{"compound": "trigonal LiAlS2", "space_group": "P3m1, no. 156", "system": "(11-20) facet, 5.6 Å film", "method": "GGA-PBEsol", "avg. NN distance rNN [Å]": 2.274, "slab thickness between the outermost nuclei [Å]": 4.606, "shortest interatomic distance d_min [Å]": 2.150}
{"compound": "trigonal MgZnO2", "space_group": "P3m1, no. 156", "system": "(11-20) facet, 4.9 Å film", "method": "HSE06@PBE", "VBM depth below vacuum [eV]": 7.15}
{"compound": "cubic NaBiSe2", "space_group": "Fd-3m, no. 227", "system": "(001) facet, 15.1 Å film", "method": "GGA-PBE", "VBM depth below vacuum [eV]": 4.87}
{"compound": "orthorhombic WMo2", "space_group": "Fmmm, no. 69", "system": "(001) facet, 13.3 Å film", "method": "GGA-PBEsol", "avg. NN distance rNN [Å]": 2.665, "slab thickness between the outermost nuclei [Å]": 10.92, "shortest interatomic distance d_min [Å]": 2.642}
{"compound": "CoMoS2Se2", "space_group": "Cm", "system": "sheet, 2 layers", "method": "DFT-LDA", "average DOS within approximately ±0.2 eV of the Fermi level [states/eV per atom]": 0.706}
{"compound": "rhombohedral BiRuO3", "space_group": "R3c, no. 161", "method": "GGA-PBE", "GH [GPa]": 53.72, "Young's modulus (Voigt–Reuss–Hill average) [GPa]": 143.4, "second-order elastic constant C11 [GPa]": 268.6, "second-order elastic constant C12 [GPa]": 186.2, "second-order elastic constant C13 [GPa]": 98.77, "second-order elastic constant C33 [GPa]": 138.1}
{"compound": "orthorhombic GaAl2P3", "space_group": "Imm2, no. 44", "system": "(010) facet, 17.4 Å film", "method": "PW91", "VBM depth below vacuum [eV]": 5.59}
{"compound": "In2Ga5P7", "space_group": "Imm2", "system": "neutral Ga-on-P antisite (site 1 of 4), 28-atom cell, from the pure elements", "method": "r²SCAN", "E_form [eV]": 2.41}
{"compound": "orthorhombic Mg3Zn2O5", "space_group": "Immm, no. 71", "system": "(001) facet, 22.5 Å film", "method": "PBEsol+D3(BJ)", "VBM depth below vacuum [eV]": 4.30}
{"compound": "trigonal InGa2SbAs2", "space_group": "P3m1, no. 156", "system": "(11-20) facet, 8.6 Å film", "method": "DFT-LDA", "electron affinity [eV]": 4.10}
{"compound": "tetragonal IrPd2NiGe2", "space_group": "P-4m2, no. 115", "method": "GGA-PBE", "length of lattice vector a [Å]": 3.727, "unit cell dimension c [Å]": 6.432, "D_calc [g/cm3]": 11.32, "avg. NN distance rNN [Å]": 2.453, "shortest interatomic distance d_min [Å]": 2.452}
{"compound": "trigonal TiMoAl10", "space_group": "P312, no. 149", "system": "neutral antisite Ti on the Al sublattice (TiAl) (site 4 of 5), 36-atom cell, from the pure elements", "method": "DFT-LDA", "remark": "doubtful: it includes the strain energy of another functional's geometry", "E_form [eV]": -0.79}
{"compound": "Ga2NAs", "space_group": "R3m", "system": "Si substituting for As, 1 in 7", "method": "GGA-PBEsol", "length of lattice vector a [Å]": 3.541, "unit cell dimension c [Å]": 18.21, "mean distance between the dopant and its 4 nearest neighbours [Å]": 2.323, "change in average atomic volume [%]": -0.960}
{"compound": "rutile VO2", "system": "substitutional Cr on the vanadium site (Cr_{V}), 12.5% Cr", "method": "r²SCAN", "average DOS within approximately ±0.4 eV of the Fermi level [states/eV per atom]": 0.420, "spin polarization P close to the Fermi level [%]": 99.16, "net μ_spin per cell [μ_B]": 9, "maximum spin magnetic moment on a single atom [μ_B]": 2.709}
{"compound": "orthorhombic Au3Ag3Sn2", "space_group": "Amm2, no. 38", "system": "substitutional Ni on the Au site (NiAu) (site 2 of 2), 1 in 12", "method": "GGA-PBE", "length of lattice vector a [Å]": 4.832, "b [Å]": 6.120, "unit cell dimension c [Å]": 10.44, "mean distance between the dopant and its 12 nearest neighbours [Å]": 2.953, "change in average atomic volume [%]": -1.222}
{"compound": "tetragonal Ru4Pb4O13", "space_group": "I-4m2, no. 119", "system": "neutral O vacancy defect (VO) (site 1 of 3), 42-atom cell", "method": "RPBE", "average DOS within approximately ±0.4 eV of the Fermi level [states/eV per atom]": 0.555}
{"compound": "tetragonal TiCoNiSi6", "space_group": "I4mm, no. 107", "method": "SevenNet-0 (machine-learned potential)", "heat of formation [eV atom⁻¹]": -0.40}
{"compound": "hexagonal Lu2O3", "system": "(0001) facet, 11.5 Å film", "method": "GGA-PBE", "avg. NN distance rNN [Å]": 2.222, "slab thickness between the outermost nuclei [Å]": 9.952, "shortest interatomic distance d_min [Å]": 2.143}
{"compound": "tetragonal RuO2", "space_group": "P42/mnm, no. 136", "system": "(001) facet, 4.7 Å film", "method": "GGA-PBE", "E_surf [J m⁻²]": 1.97}
{"compound": "rhombohedral Mg8As4Br3Cl", "space_group": "R-3m, no. 166", "method": "r²SCAN", "remark": "doubtful: it includes the strain energy of another functional's geometry", "mixing energy relative to Mg2AsBr and Mg2AsCl in the R-3m structure [meV/atom]": 1.989}
{"compound": "tetragonal Cu2GeSe4", "space_group": "I-42m, no. 121", "system": "(101) facet, 4.8 Å film", "method": "GGA-PBE", "average DOS within approximately ±0.2 eV of the Fermi level [states/eV per atom]": 0.899}
{"compound": "trigonal CaAl2Si2", "space_group": "P-3m1, no. 164", "method": "RPBE", "average DOS within approximately ±0.2 eV of the Fermi level [states/eV per atom]": 0.120}
{"compound": "Si2N2O", "space_group": "Cmc21", "system": "Al substituting for Si, 1 in 12", "method": "MS2", "remark": "doubtful: it includes the strain energy of another functional's geometry", "substitution energy E_sub [eV]": 1.73}
{"compound": "rhombohedral Al5P4As", "space_group": "R3m, no. 160", "system": "(11-20) facet, 7.8 Å film", "method": "DFT-LDA", "calculated min. direct gap [eV]": 1.430}
{"compound": "Na3As-type Na3Sb", "system": "substitutional Mg on the Na site (MgNa) (11-fold site), 1 in 18", "method": "GGA-PBE", "remark": "doubtful: the moment doesn't fit the electron count, so bands are partly filled on this k-mesh", "calculated widest gap in the density of states around EF [eV]": 0.275, "calculated HOMO-LUMO gap [eV]": 0.000, "expt.": "Na3Sb (hexagonal, Na3As type, P63/mmc): band gap = 1.1 eV (n-type)"}
{"compound": "Ba2SnTiO6", "space_group": "P4/mmm", "method": "GGA-PBE", "length of lattice vector a [Å]": 4.119, "unit cell dimension c [Å]": 8.197, "D_calc [g/cm3]": 6.413, "avg. NN distance rNN [Å]": 2.193, "average nearest-neighbor distance around Ti (CN = 6) [Å]": 2.029}
{"compound": "rhombohedral Al3GaO6", "space_group": "R3, no. 146", "system": "substitutional Zn on the Al site (ZnAl) (site 2 of 3), 1 in 12", "method": "RPBE+D3", "net μ_spin per cell [μ_B]": 1, "maximum spin magnetic moment on a single atom [μ_B]": 0.098}
{"compound": "tetragonal Cu2CdGeSe4", "system": "(100) facet, 8.6 Å film", "method": "GGA-PBE", "calculated bandgap energy [eV]": 0.68, "expt.": "bulk Cu2CdGeSe4 (α, stannite type, I-42m): band gap = 1.2 eV"}
{"compound": "InGa7Se8", "space_group": "P3m1", "system": "neutral Li interstitial, 48-atom cell, from the pure elements", "method": "MACE-MPA-0+D3(BJ) (machine-learned potential)", "E_form [eV]": -1.36}
{"compound": "FeSb2", "system": "(001) film, about 8 Å thick", "method": "rVV10", "average DOS within approximately ±0.2 eV of the Fermi level [states/eV per atom]": 0.959, "spin polarization P close to the Fermi level [%]": -33.29, "maximum spin magnetic moment on a single atom [μ_B]": 2.232}
{"compound": "tetragonal KNaTa2O6", "space_group": "P4/mmm, no. 123", "system": "substitutional W on the Ta site (WTa), 1 in 6", "method": "GGA-PBE", "substitution energy E_sub [eV]": 2.85}
{"compound": "LiGaS2", "space_group": "I-42d", "system": "(110) surface, 10.0 Å film", "method": "WC", "electron affinity [eV]": 3.65}